Formula; Symmetry; Case; Theory; Remark; me* [m_0]
InAl4As3Sb2; Imm2; -; MS-B86bl; -; 0.14
Cu₂S₄SiSr; I4̄2m; -; SG4; -; 0.25
Br₆GePb₂; P3̄1m; -; rev-vdW-DF2; -; 0.38
Br₂CdI₄InRb; C2; -; DFT-r2SCAN; -; 0.65
lanthanum yttrium nickel oxide La₃YNi₄O₁₀; Pm; -; DFT-r2SCAN; -; 2.15
BiSiTe₃; P3̄1m; 2D sheet, 1 layer; DFT (LDA); -; 0.12
strontium tungsten oxide Sr₂WO₅; C2; -; mBEEF; doubtful; 6.16
Cd₄SSe₃TeZn; C2; -; DFT-r2SCAN; -; 0.10
Cl₅Cs₂MoO; I4mm; -; DFT-PBEsol; -; 1.81
Os2SiGe; P21; -; DFT (LDA); doubtful; 1.38
HfLi₄Na₄O₈Sn; P1̄; -; DFT-PBEsol; -; 0.45
CoO₆Te₂Zn; P2₁/c; -; rev-vdW-DF2; -; 4.01
Sn2Ge3Se2Te3; R3m; -; SCAN; doubtful: the gap is so narrow that the bands may be inverted; 0.33
mercury zinc telluride HgZn₂Te₃; P3m1; -; DFT-r2SCAN; -; 0.06
AlInS₂Se; Cmc2₁; -; MS1; -; 0.33
Ag3AsS4; I-42m; -; DFT-HSE06; -; 0.20
Cd₃S₂Se₂Te₂Zn₃; Pm; -; DFT-PBEsol; -; 0.07
Al₃As₂Ga₂N₃; C2; -; DFT (LDA); -; 0.14
Cu₂Se₃Te; Cc; -; DFT-r2SCAN; -; 0.49
Ag₂AsCs₃KSb; Pm; -; r2SCAN+SOC; doubtful; 0.51
LaLuO₃ (lanthanum lutetium oxide); P6₃/mmc; -; WC; -; 0.43
At₂Pb; R3̄m; 2D sheet, 3 layers; r2SCAN+rVV10; -; 0.19
CdMg₂S₂Se; Cmc2₁; -; OFR2; -; 0.23
Cs2CaClI3; Immm; -; SG4; -; 0.34
ClCuSe₂; P2₁/c; 2D sheet, 2 layers; HISS+SOC; -; 1.41
Ag4Al3GaS8; C2; -; DFT-r2SCAN; -; 0.23
ScSiTe₃; P3̄1m; -; N12; -; 0.54
Br₂Pb₃Te₂; P1̄; -; DFT (LDA); -; 0.22
Sn2Ge2S3Se5; Pm; -; PBEsol+D3; -; 0.44
GaS (gallium monosulfide); C2/m; -; rVV10; -; 0.25
RaMgPH; P3m1; -; DFT-PBEsol; -; 0.31
vanadium aluminum oxide VAlO₃; P2₁/m; -; DFT-r2SCAN; "not the ground state; doubtful"; 2.67